Ba2CaCr2CuF14 (C2/c) was studied in r²SCAN+U, where its chromium electric field gradient (Vzz) equals -2.13 ×10²¹ V/m², its electric field gradient asymmetry η at the chromium nucleus equals 0.78, its magnitude of CQ(Cr) equals 7.71 MHz and its highest NQR transition frequency for Cr equals 4.23 MHz.
La5B2N6 (C2/m) was studied in r²SCAN, where its imaginary dielectric function ε2 (interband only) at 0.5 eV equals 0.00, its imaginary dielectric function ε2 (interband only) at 0.75 eV equals 0.71, its imaginary dielectric function ε2 (interband only) at 1 eV equals 6.4, its imaginary dielectric function ε2 (interband only) at 1.25 eV equals 4.1, its imaginary dielectric function ε2 (interband only) at 1.5 eV equals 3.9 and its imaginary dielectric function ε2 (interband only) at 2 eV equals 2.8.
CdCrO4 (Cmcm) was studied in r²SCAN, where its G-modulus equals 26.8 GPa, its Young's modulus equals 69.8 GPa, its Poisson ratio (ν) equals 0.30, its mass density equals 4.41 g/cm^3, its K equals 52.5 GPa and its universal elastic anisotropy index equals 0.67. In the lab, it shows a density of 4.5 g/cm³ (orthorhombic, 298 K).
AcBa2KO4 (P2/m) was studied in HSE06, where its calculated smallest direct gap equals 3.16 eV, its calculated band gap including spin-orbit coupling equals 3.09 eV and its calculated smallest same-k valence-to-conduction gap with SOC equals 3.09 eV.
Cm4VO4Se4 (C2/m) was studied in r²SCAN, where its me* equals 16.00 m0.
AcI6KLi2 (R3) was studied in r²SCAN+rVV10, where its calculated band gap equals 4.19 eV.
Within HSE06, Cs3Sc2Te6Zr (C2/m) is found to have a calculated band gap of 0.00 eV.
Within r²SCAN+U+rVV10, CsCrH2F6 (C2/c) is found to have a me* of 20.00 m0.
Within r²SCAN+rVV10, BaAuUTe3 (Cmcm) is found to have a shortest Au–Te distance of 2.77 angstrom, a shortest U–Te distance of 3.14 angstrom and a shortest Ba–Te distance of 3.47 angstrom.
Within r²SCAN+rVV10, MnTe2Zn (P-4m2) is found to have a G-modulus of 17.1 GPa, a Young's modulus of 45.6 GPa, a Poisson ratio (ν) of 0.34, a mass density of 5.30 g/cm^3, a K of 46.5 GPa and a universal elastic anisotropy index of 0.63.
MnSi2Ta (Immm) was studied in r²SCAN, where its mean atoms-in-molecules (AIM) charge on Ta equals 1.13 e, its mean atoms-in-molecules (AIM) charge on Mn equals -0.07 e and its mean atoms-in-molecules (AIM) charge on Si equals -0.53 e.
CuF6Hf (C2/m) was studied in r²SCAN+U, where its Cu 3d electron count per atom (filled states) equals 9.0, its barycentre of the filled part of the Cu 3d band referenced to the valence band edge Ev equals -2.77 eV, its Hf 5d electron count per atom (filled states) equals 1.4, its barycentre of the filled part of the Hf 5d band referenced to the valence band edge Ev equals -3.76 eV, its F 2p electron count per atom (filled states) equals 5.6 and its barycentre of the filled part of the F 2p band referenced to the valence band edge Ev equals -2.91 eV.
Within r²SCAN, La2OSe2 (Ibam) is found to have an energy above the ground-state hull of 6 meV/atom, a cohesive energy of 6.02 eV atom⁻¹ and a mass density of 6.12 g/cm^3.
CoCr2Ni9 (P4/mmm) was studied in r²SCAN, where its shortest Co–Ni distance equals 2.46 angstrom, its smallest nickel–nickel separation d_min equals 2.46 angstrom and its shortest Cr–Ni distance equals 2.49 angstrom.
Within r²SCAN+rVV10, C26H34N4 (P-1) is found to have an electron DOS mass mde of 3.6 m0, a conduction-band effective DOS at 300 K of 1.7e+20 cm⁻³, an energy difference between the first and second conduction bands of 1.57 eV, a hole eff. mass of 2.1 m0, a hole density-of-states effective mass of 2.6 m0 and a valence band effective density of states Nv at 300 K of 1e+20 cm⁻³.
CuS5TiY2 (Cmc21) was studied in r²SCAN, where its mean-field critical temperature equals 169 K and its θCW equals -160 K.
InSn2Bi (R3m) was studied in r²SCAN+rVV10, where its worst-axis ρ0λ equals 16.8 ×10⁻¹⁶ Ω m².
AgBa2Ga4Ge3 (P-4m2) was studied in r²SCAN, where its hyperbolic bandwidth equals 0.00 eV and its absorptive part ε2 of the interband dielectric function averaged from 800 to 2500 nm equals 35.
Cu6La2P5 (I4/mmm) was studied in r²SCAN, where its La 5d PDOS at EF (states/eV/La atom) equals 0.32, its La 4f PDOS at EF (states/eV/La atom) equals 0.11, its Cu 3d PDOS at EF (states/eV/Cu atom) equals 0.17 and its P 3p PDOS at EF (states/eV/P atom) equals 0.47.
Within r²SCAN, AuRuSc2 (P4/mmm) is found to have a reflectivity at 450 nm of 41 %, a reflectivity at 550 nm of 45 %, a reflectivity at 633 nm of 55 % and a reflectivity at 650 nm of 56 %.
CuLaPdZn (R3m) was studied in r²SCAN, where its bulk elastic modulus equals 80 GPa.
Within r²SCAN, Ca2N4TaTi (P2/m) is found to have a density of states at the Fermi energy of 0.23 per eV per atom.
Within r²SCAN, Nb2PdPt9 (P4/mmm) is found to have a mean atoms-in-molecules (AIM) charge on Nb of 1.74 e, a mean atoms-in-molecules (AIM) charge on Pd of 0.08 e and a mean atoms-in-molecules (AIM) charge on Pt of -0.40 e.
I6InLi2Tl3 (C2/m) was studied in r²SCAN+rVV10, where its volume per atom equals 36.4 A^3/atom.
The 155Gd Mössbauer spectrum of Rb2GdYO4 (P-3m1) was studied in r²SCAN, where its δ(Gd) relative to the SmPd3 source equals 0.50 mm/s, its nuclear quadrupole coupling constant of gadolinium equals 7.62 mm/s, its gadolinium electric field gradient (Vzz) equals 17.3 ×10²¹ V/m² and its electric field gradient asymmetry η at the gadolinium nucleus equals 0.00.
Within r²SCAN, SrAu3Sn3 (Pmmn) is found to have a worst-axis ρ0λ of 30.9 ×10⁻¹⁶ Ω m².
Within r²SCAN, HfMgZn2 (P4/mmm) is found to have a magnesium electric field gradient (Vzz) of -0.10 ×10²¹ V/m², an electric field gradient asymmetry η at the magnesium nucleus of 0.00, a magnitude of CQ(Mg) of 0.472 MHz, a highest NQR transition frequency for Mg of 0.142 MHz, a hafnium electric field gradient (Vzz) of 10.8 ×10²¹ V/m² and an electric field gradient asymmetry η at the hafnium nucleus of 0.00.
Br5Sn2Tl (I4/mcm) was studied in r²SCAN+rVV10, where its me* equals 0.46 m0.
CsF4Sb (Pbam) was studied in r²SCAN, where its F 2p electron count per atom (filled states) equals 5.7 and its barycentre of the filled part of the F 2p band referenced to the valence band edge Ev equals -3.14 eV.
Sc2PtAu (Pmc21) was studied in r²SCAN, where its L* equals 75, its CIELAB a* equals -1, its b* value equals 5 and its CIELAB chroma C* equals 5.
Cs6F8Zn (R-3) was studied in r²SCAN+SOC, where its electronic band gap at the r2SCAN+SOC level equals 5.67 eV.
KNa2TlI4 (P2/m) was studied in r²SCAN+rVV10 shifted to the HSE06 gap, where its index of refraction for b-polarized light (589 nm) equals 2.03, its refractive index along the a axis at 589 nm equals 2.03 and its refractive index n for 589 nm light polarised normal to (001) equals 2.07.